Relaxed structures from a DFT study of Bi on Si's site at the perfect screw dislocation in Si (Fd-3m)

They can include metastable forms and reference structures, such as a clean host or a free molecule. Learned potentials proposed many of the starting structures, and made any amorphous part.

The defect in the dipole's cell (BiSi575, charge +1), relaxed in r2SCAN:
576
Lattice="20.3435 -18.8596 1.9249 19.8426 18.8596 -1.9245 0 0 15.3992" pbc="T T T"
Si 28.889 9.819 -0.953
Si 13.286 8.962 -0.692
Si 26.654 9.081 -0.73
Si 13.279 6.606 -0.627
Si 15.504 9.77 -0.552
Si 24.411 13.013 -0.573
Si 17.763 5.875 -0.46
Si 24.435 5.93 -0.527
Si 19.973 9.04 -0.491
Si 22.194 9.847 -0.533
Si 15.506 12.127 -0.52
Si 22.189 12.205 -0.483
Si 19.98 6.684 -0.448
Si 17.724 12.932 -0.444
Si 17.789 3.522 -0.32
Si 17.705 15.287 -0.313
Si 19.915 16.105 -0.291
Si 13.569 -0.454 0.048
Si 15.733 0.362 -0.029
Si 39.07 0.388 0.008
Si 19.856 18.456 -0.045
Si 5.599 0.441 0.081
Si 24.64 -3.504 0.396
Si 13.503 -2.812 0.359
Si 5.488 2.785 0.358
Si 34.555 3.501 0.395
Si 26.864 -2.695 0.544
Si 28.614 0.691 0.463
Si 32.332 2.713 0.537
Si 11.319 -3.701 0.644
Si 7.719 3.506 0.608
Si 11.306 -6.019 0.719
Si 7.711 5.88 0.703
Si 29.14 -6.683 0.842
Si 30.011 6.681 0.855
Si 30.021 9.039 0.925
Si 9.054 -6.682 1.045
Si 9.926 9.008 0.971
Si 9.926 6.646 1.05
Si 31.364 -5.932 1.19
Si 27.753 6.043 1.19
Si 12.164 9.745 1.193
Si 25.543 9.856 1.243
Si 31.366 -3.561 1.305
Si 12.204 2.676 1.349
Si 27.729 3.731 1.286
Si 14.41 5.841 1.344
Si 25.544 12.219 1.302
Si 6.764 -2.663 1.378
Si 16.632 6.643 1.439
Si 23.32 6.711 1.408
Si 16.627 8.999 1.389
Si 23.317 9.068 1.376
Si 18.847 9.805 1.433
Si 14.384 12.906 1.394
Si 4.546 -3.485 1.5
Si 33.593 -2.809 1.53
Si 25.553 2.801 1.543
Si 14.425 3.483 1.491
Si 21.101 5.905 1.484
Si 18.841 12.16 1.475
Si 21.058 12.968 1.466
Si 10.286 -0.55 1.602
Si 18.912 2.736 1.639
Si 21.122 3.549 1.618
Si 21.032 15.321 1.605
Si 33.523 -0.468 1.859
Si 23.306 -0.383 1.93
Si 2.202 0.418 1.906
Si 12.405 0.353 1.883
Si 18.983 0.385 1.903
Si 25.462 0.44 1.865
Si 35.736 0.365 1.922
Si 16.778 -0.433 1.953
Si 6.679 -0.339 2.027
Si 19.163 -16.12 2.181
Si 21.373 -15.304 2.202
Si 21.273 -3.541 2.209
Si 16.831 -2.785 2.185
Si 21.349 -12.95 2.333
Si 19.087 -6.698 2.338
Si 21.305 -5.894 2.349
Si 14.619 -3.588 2.289
Si 23.483 -2.724 2.257
Si 35.666 2.709 2.272
Si 4.364 3.574 2.284
Si 16.893 -12.208 2.374
Si 23.568 -12.149 2.408
Si 16.879 -9.853 2.424
Si 23.565 -9.791 2.44
Si 19.1 -9.053 2.381
Si 14.632 -5.942 2.42
Si 14.671 -13.002 2.467
Si 25.787 -6.63 2.513
Si 10.155 -2.773 2.511
Si 12.414 -9.086 2.625
Si 25.784 -8.986 2.577
Si 12.416 -6.738 2.631
Si 28.034 -3.498 2.586
Si 31.155 3.505 2.582
Si 28.024 -5.868 2.702
Si 8.814 2.866 2.654
Si 31.152 5.867 2.706
Si 8.712 0.56 2.931
Si 28.762 0.605 2.92
Si 28.89 9.836 2.905
Si 7.934 -5.864 3.037
Si 11.06 5.844 3.043
Si 32.516 -6.766 3.112
Si 28.9 2.914 3.121
Si 7.947 -3.496 3.155
Si 30.239 -2.771 3.223
Si 11.062 3.479 3.183
Si 13.286 6.624 3.23
Si 26.648 6.743 3.172
Si 13.283 8.983 3.164
Si 26.656 9.094 3.153
Si 24.431 5.94 3.334
Si 15.507 9.775 3.298
Si 22.191 9.84 3.315
Si 15.504 12.131 3.329
Si 24.408 13.002 3.266
Si 17.756 5.868 3.388
Si 19.975 6.677 3.399
Si 19.971 9.033 3.356
Si 22.188 12.196 3.364
Si 17.721 12.937 3.408
Si 34.718 -3.597 3.452
Si 3.397 -2.717 3.482
Si 15.564 2.696 3.474
Si 17.778 3.512 3.527
Si 24.442 3.586 3.464
Si 17.701 15.293 3.539
Si 36.93 -2.787 3.553
Si 22.234 2.771 3.567
Si 19.911 16.107 3.563
Si 26.729 -0.34 3.74
Si 3.246 -0.377 3.82
Si 36.896 -0.434 3.795
Si 15.605 0.354 3.829
Si 22.266 0.421 3.839
Si 39.098 0.387 3.839
Si 19.847 18.457 3.83
Si 13.38 -0.46 3.93
Si 20.084 -0.403 3.862
Si 5.41 0.436 3.898
Si 32.501 0.367 3.87
Si 22.497 -16.093 4.101
Si 18.04 -15.341 4.141
Si 17.948 -3.57 4.126
Si 20.158 -2.754 4.104
Si 30.386 -0.551 4.144
Si 24.629 -3.49 4.243
Si 13.49 -2.803 4.208
Si 5.474 2.794 4.209
Si 18.011 -12.984 4.279
Si 24.688 -12.932 4.335
Si 20.231 -12.178 4.268
Si 20.221 -9.821 4.309
Si 15.754 -6.724 4.333
Si 22.435 -6.66 4.299
Si 17.972 -5.924 4.257
Si 34.527 3.494 4.257
Si 13.543 -12.233 4.44
Si 15.759 -9.08 4.366
Si 22.443 -9.018 4.35
Si 24.657 -5.853 4.394
Si 26.847 -2.669 4.364
Si 32.305 2.69 4.403
Si 26.911 -12.153 4.506
Si 13.54 -9.881 4.504
Si 26.91 -9.798 4.518
Si 11.258 -3.524 4.458
Si 7.659 3.683 4.494
Si 11.266 -5.898 4.556
Si 7.67 6.001 4.568
Si 29.147 -6.691 4.69
Si 30.015 6.665 4.697
Si 29.14 -9.05 4.764
Si 9.931 9.018 4.819
Si 30.018 9.026 4.77
Si 9.05 -6.662 4.904
Si 9.923 6.661 4.894
Si 31.4 -6.028 5.012
Si 27.794 5.916 5.046
Si 31.416 -3.707 5.083
Si 27.792 3.55 5.15
Si 12.163 9.761 5.061
Si 25.526 9.884 5.096
Si 6.774 -2.696 5.199
Si 12.214 2.646 5.227
Si 14.411 5.825 5.193
Si 16.629 8.997 5.238
Si 23.31 9.072 5.229
Si 25.529 12.235 5.159
Si 14.387 12.907 5.249
Si 4.552 -3.502 5.338
Si 14.434 3.464 5.346
Si 21.093 5.91 5.335
Si 16.631 6.638 5.291
Si 23.309 6.715 5.263
Si 18.85 9.804 5.282
Si 18.846 12.161 5.322
Si 21.065 12.971 5.314
Si 33.599 -2.813 5.378
Si 25.568 2.796 5.388
Si 8.693 0.531 5.451
Si 18.902 2.737 5.487
Si 21.112 3.555 5.468
Si 21.042 15.327 5.451
Si 33.668 -0.454 5.695
Si 6.574 -0.372 5.731
Si 18.959 0.386 5.735
Si 25.648 0.449 5.669
Si 16.773 -0.435 5.76
Si 23.434 -0.374 5.764
Si 2.207 0.416 5.805
Si 35.834 0.364 5.768
Si 12.301 0.322 5.877
Si 19.172 -16.123 6.027
Si 21.382 -15.313 6.048
Si 16.823 -2.785 6.027
Si 14.613 -3.593 6.135
Si 21.282 -3.532 6.063
Si 23.495 -2.716 6.113
Si 35.681 2.703 6.11
Si 4.361 3.573 6.14
Si 21.356 -12.957 6.181
Si 16.886 -12.209 6.227
Si 19.1 -9.05 6.234
Si 19.09 -6.695 6.192
Si 21.31 -5.888 6.2
Si 14.664 -13.009 6.328
Si 23.575 -12.156 6.258
Si 16.878 -9.852 6.277
Si 23.565 -9.8 6.289
Si 14.631 -5.947 6.261
Si 12.407 -9.084 6.447
Si 25.792 -9.02 6.42
Si 12.408 -6.728 6.433
Si 25.783 -6.658 6.355
Si 28.005 -3.511 6.4
Si 8.823 2.753 6.36
Si 31.123 3.49 6.442
Si 28.008 -5.877 6.541
Si 10.164 -2.882 6.505
Si 31.135 5.859 6.559
Si 30.364 -0.585 6.661
Si 28.888 9.822 6.749
Si 10.267 -0.577 6.782
Si 7.917 -5.858 6.897
Si 30.253 -2.895 6.92
Si 11.043 5.842 6.885
Si 32.513 -6.747 6.989
Si 7.917 -3.494 7.034
Si 11.03 3.475 7.005
Si 26.644 6.742 6.971
Si 13.288 8.955 7.005
Si 26.652 9.088 6.975
Si 28.908 2.782 7.074
Si 13.281 6.602 7.072
Si 15.505 9.769 7.148
Si 24.411 13.014 7.13
Si 17.762 5.876 7.241
Si 24.433 5.934 7.175
Si 19.973 9.041 7.21
Si 22.193 9.848 7.169
Si 15.507 12.127 7.178
Si 22.189 12.205 7.219
Si 34.719 -3.599 7.297
Si 3.417 -2.719 7.325
Si 15.58 2.704 7.335
Si 24.443 3.579 7.307
Si 19.979 6.685 7.254
Si 17.725 12.931 7.256
Si 36.928 -2.786 7.409
Si 22.232 2.77 7.408
Si 17.789 3.523 7.383
Si 17.705 15.285 7.385
Si 19.916 16.104 7.409
Si 32.397 0.327 7.564
Si 22.275 0.417 7.643
Si 13.568 -0.453 7.75
Si 3.379 -0.376 7.679
Si 20.072 -0.403 7.689
Si 26.637 -0.377 7.695
Si 36.892 -0.436 7.672
Si 15.732 0.363 7.674
Si 39.077 0.388 7.704
Si 19.861 18.456 7.651
Si 5.602 0.441 7.78
Si 28.75 0.549 7.923
Si 22.493 -16.091 7.962
Si 18.047 -15.337 7.985
Si 17.94 -3.565 7.973
Si 20.15 -2.754 7.951
Si 18.015 -12.983 8.125
Si 20.233 -12.179 8.113
Si 22.433 -6.666 8.147
Si 17.964 -5.921 8.106
Si 24.634 -3.51 8.092
Si 13.503 -2.811 8.06
Si 5.488 2.784 8.057
Si 34.528 3.474 8.09
Si 24.69 -12.932 8.194
Si 20.222 -9.824 8.156
Si 15.752 -9.08 8.216
Si 22.443 -9.022 8.197
Si 15.745 -6.723 8.184
Si 24.656 -5.868 8.238
Si 26.853 -2.7 8.223
Si 32.309 2.651 8.215
Si 13.526 -12.226 8.291
Si 11.319 -3.7 8.344
Si 7.72 3.506 8.307
Si 26.906 -12.134 8.404
Si 13.524 -9.861 8.351
Si 26.907 -9.784 8.394
Si 11.306 -6.018 8.42
Si 7.711 5.88 8.402
Si 29.144 -6.684 8.531
Si 29.144 -9.046 8.614
Si 30.013 6.677 8.55
Si 30.021 9.035 8.624
Si 9.054 -6.68 8.746
Si 9.926 6.646 8.749
Si 9.926 9.009 8.668
Si 31.369 -5.94 8.866
Si 31.379 -3.576 8.931
Si 27.761 6.015 8.877
Si 12.165 9.742 8.886
Si 25.542 9.858 8.947
Si 12.203 2.677 9.05
Si 27.748 3.696 8.953
Si 14.41 5.842 9.046
Si 25.544 12.221 9.005
Si 6.764 -2.663 9.079
Si 16.631 6.644 9.141
Si 23.319 6.713 9.11
Si 16.626 9 9.09
Si 23.316 9.069 9.077
Si 18.846 9.806 9.134
Si 14.382 12.907 9.092
Si 4.545 -3.483 9.202
Si 33.594 -2.811 9.222
Si 25.565 2.797 9.234
Si 14.424 3.485 9.193
Si 21.101 5.906 9.186
Si 18.84 12.161 9.176
Si 21.057 12.969 9.167
Si 10.285 -0.549 9.302
Si 18.912 2.736 9.341
Si 21.123 3.55 9.32
Si 21.031 15.322 9.306
Si 33.518 -0.462 9.483
Si 25.494 0.436 9.542
Si 23.329 -0.383 9.621
Si 2.205 0.417 9.604
Si 12.404 0.354 9.583
Si 18.983 0.386 9.608
Si 35.732 0.363 9.597
Si 16.778 -0.432 9.656
Si 6.678 -0.339 9.728
Si 19.163 -16.121 9.88
Si 21.373 -15.305 9.901
Si 21.274 -3.542 9.908
Si 16.83 -2.785 9.886
Si 21.349 -12.951 10.032
Si 19.086 -6.701 10.037
Si 21.304 -5.896 10.047
Si 14.618 -3.589 9.99
Si 23.485 -2.725 9.953
Si 35.662 2.705 9.963
Si 4.364 3.574 9.983
Si 16.883 -12.219 10.073
Si 23.567 -12.15 10.107
Si 16.874 -9.861 10.123
Si 23.563 -9.794 10.139
Si 19.096 -9.058 10.08
Si 14.631 -5.943 10.12
Si 14.659 -13.023 10.165
Si 25.784 -6.637 10.209
Si 10.154 -2.772 10.211
Si 12.414 -9.087 10.324
Si 25.783 -8.991 10.275
Si 12.416 -6.739 10.331
Si 28.024 -3.515 10.259
Si 31.155 3.49 10.256
Si 28.022 -5.881 10.393
Si 28.763 0.583 10.412
Si 8.814 2.867 10.354
Si 31.152 5.855 10.399
Si 8.712 0.561 10.632
Si 28.892 9.832 10.604
Si 7.934 -5.864 10.738
Si 11.059 5.847 10.743
Si 32.518 -6.771 10.793
Si 28.912 2.874 10.788
Si 26.661 9.081 10.849
Si 7.947 -3.495 10.856
Si 30.254 -2.849 10.857
Si 11.061 3.481 10.883
Si 13.284 6.629 10.931
Si 26.658 6.724 10.862
Si 13.28 8.991 10.865
Si 24.436 5.936 11.031
Si 15.505 9.777 10.999
Si 22.19 9.84 11.016
Si 15.5 12.134 11.029
Si 24.408 13.003 10.968
Si 34.716 -3.595 11.145
Si 17.756 5.869 11.089
Si 19.974 6.678 11.099
Si 19.97 9.034 11.057
Si 22.187 12.197 11.065
Si 17.718 12.939 11.108
Si 3.396 -2.716 11.184
Si 15.563 2.696 11.175
Si 17.778 3.512 11.227
Si 24.452 3.581 11.156
Si 17.697 15.295 11.24
Si 36.929 -2.788 11.25
Si 22.242 2.769 11.265
Si 19.908 16.108 11.264
Si 26.774 -0.35 11.409
Si 30.455 -0.58 11.465
Si 3.244 -0.377 11.521
Si 36.897 -0.434 11.473
Si 15.603 0.355 11.53
Si 22.286 0.418 11.533
Si 32.556 0.382 11.523
Si 39.098 0.386 11.53
Si 19.839 18.458 11.529
Si 13.379 -0.46 11.631
Si 20.098 -0.403 11.56
Si 5.409 0.437 11.599
Si 22.498 -16.094 11.799
Si 18.036 -15.343 11.838
Si 17.95 -3.57 11.826
Si 20.161 -2.755 11.804
Si 24.633 -3.494 11.938
Si 13.49 -2.804 11.908
Si 5.474 2.795 11.909
Si 18.008 -12.987 11.976
Si 24.688 -12.933 12.034
Si 20.229 -12.18 11.967
Si 20.219 -9.823 12.007
Si 22.442 -9.021 12.049
Si 15.754 -6.726 12.032
Si 22.434 -6.662 11.997
Si 17.973 -5.925 11.956
Si 26.858 -2.679 12.047
Si 34.526 3.491 11.953
Si 13.54 -12.239 12.136
Si 15.758 -9.082 12.064
Si 24.657 -5.858 12.09
Si 32.299 2.693 12.091
Si 26.911 -12.154 12.205
Si 13.539 -9.886 12.202
Si 26.909 -9.8 12.217
Si 11.258 -3.525 12.158
Si 7.659 3.684 12.194
Si 11.266 -5.899 12.255
Si 7.67 6.002 12.268
Si 29.143 -6.693 12.387
Si 30.018 6.656 12.392
Si 29.139 -9.052 12.462
Si 9.929 9.022 12.52
Si 30.019 9.02 12.468
Si 9.05 -6.665 12.604
Si 9.923 6.664 12.594
Si 31.405 -6.046 12.697
Si 27.802 5.894 12.738
Si 31.427 -3.727 12.757
Si 27.803 3.518 12.836
Si 12.159 9.771 12.764
Si 25.528 9.878 12.791
Si 6.773 -2.695 12.899
Si 12.214 2.647 12.927
Si 14.409 5.828 12.893
Si 16.627 8.998 12.938
Si 23.312 9.069 12.927
Si 25.53 12.231 12.856
Si 4.551 -3.5 13.039
Si 14.433 3.467 13.046
Si 21.095 5.908 13.033
Si 16.631 6.639 12.99
Si 23.312 6.712 12.96
Si 18.849 9.805 12.982
Si 18.844 12.162 13.022
Si 14.384 12.909 12.951
Si 21.064 12.972 13.014
Si 33.601 -2.813 13.08
Si 25.574 2.791 13.084
Si 8.692 0.531 13.151
Si 18.905 2.736 13.185
Si 21.116 3.553 13.165
Si 21.041 15.329 13.15
Si 6.573 -0.372 13.432
Si 33.696 -0.448 13.375
Si 18.965 0.385 13.431
Si 25.687 0.447 13.352
Si 16.776 -0.436 13.457
Si 23.461 -0.374 13.459
Si 2.201 0.416 13.506
Si 35.858 0.369 13.454
Si 12.3 0.322 13.576
Si 19.171 -16.125 13.723
Si 21.381 -15.315 13.746
Si 16.824 -2.786 13.725
Si 14.614 -3.594 13.834
Si 21.288 -3.531 13.762
Si 23.506 -2.716 13.811
Si 35.686 2.709 13.806
Si 4.36 3.572 13.84
Si 21.353 -12.96 13.88
Si 16.885 -12.21 13.926
Si 19.1 -9.05 13.933
Si 19.092 -6.694 13.891
Si 21.312 -5.887 13.9
Si 14.662 -13.011 14.026
Si 23.571 -12.161 13.957
Si 16.878 -9.853 13.976
Si 23.559 -9.807 13.988
Si 14.631 -5.948 13.96
Si 12.407 -9.087 14.145
Si 25.784 -9.034 14.12
Si 12.407 -6.73 14.132
Si 25.766 -6.677 14.055
Si 27.964 -3.553 14.105
Si 8.823 2.753 14.061
Si 27.989 -5.91 14.244
Si 10.164 -2.882 14.204
Si 31.123 3.488 14.15
Bi 30.298 -0.525 14.276
Si 31.133 5.86 14.261
Si 10.267 -0.577 14.481
Si 7.917 -5.86 14.595
Si 30.232 -3.106 14.636
Si 11.043 5.843 14.585
Si 32.505 -6.732 14.698
Si 7.917 -3.495 14.733
Si 11.03 3.476 14.704
Si 26.648 6.733 14.663
Si 28.894 2.829 14.815
Si 34.716 -3.597 15.002
Si 3.416 -2.718 15.025
Si 15.58 2.703 15.032
Si 24.446 3.575 15.004
Si 36.925 -2.784 15.111
Si 22.234 2.768 15.105
Si 22.284 0.415 15.334
Si 32.589 0.422 15.315
Si 3.375 -0.375 15.379
Si 20.077 -0.404 15.383
Si 26.611 -0.37 15.423
Si 36.881 -0.434 15.379
Si 20.153 -2.754 15.649
Si 22.491 -16.091 15.661
Si 18.052 -15.334 15.683
Si 17.942 -3.565 15.671
Si 18.018 -12.98 15.823
Si 20.235 -12.177 15.812
Si 22.435 -6.663 15.849
Si 17.965 -5.921 15.805
Si 24.689 -12.932 15.894
Si 20.224 -9.822 15.856
Si 15.752 -9.08 15.915
Si 22.444 -9.02 15.898
Si 15.745 -6.723 15.883
Si 24.658 -5.864 15.941
Si 13.527 -12.226 15.991
Si 13.523 -9.861 16.05
Si 26.905 -12.134 16.105
Si 26.905 -9.785 16.097
Si 29.143 -9.046 16.318
